Simulation summary

r2SCAN+SOC predicts that RuCr2V3 (P4/mmm, No. 123) has a magnetic anisotropy energy density of 0.099 MJ/m³, a magnetocrystalline energy of 0.0095 meV per magnetic atom and a spin contribution to the magnetization of 0.09 T.
r2SCAN gives Sb-121 Mossbauer data on Pt2CaSb2 (P2_1/m, No. 11) a ⟨δ⟩ relative to InSb of 0.52 mm/s.
r2SCAN gives InZn3Sc4 (R-3m, No. 166) an ε″ (interband, 0.5 eV) of 18, an ε″ (interband, 0.75 eV) of 7.5, an ε″ (interband, 1 eV) of 9.3, an ε″ (interband, 1.25 eV) of 22, an ε″ (interband, 1.5 eV) of 25 and an ε″ (interband, 2 eV) of 19.
HSE06 gives PuTlCl4 (C2/c, No. 15) a calculated Eg^dir of 3.46 eV.
r2SCAN+rVV10 gives WO2Br2 (Cc, No. 9) an E above hull of 0.0 meV atom⁻¹, a cohesive energy (E_coh) of 4.97 eV per atom, a D_calc of 5.63 g/cm³ and a SOC-corrected formation energy of -1.548 eV per atom. As measured, WO2Br2 (phase not stated) has a formation enthalpy of -1.473 eV/atom (single crystal).
r2SCAN gives Sc4SiS2 (Cmcm) a real part of the dielectric function at 633 nm of 3.4 and an ε2 at 633 nm of 11.
r2SCAN predicts that Sc4NiGa (P21/m) has a volume per atom of 19.6 Å³ per atom.
r2SCAN+U+rVV10 gives MoKOCl4 (P2_1/c, No. 14) a Cl 3p PDOS per atom integrated over occupied states of 5.4 and a Cl 3p-band center vs. VBM (occupied states) of -1.86 eV.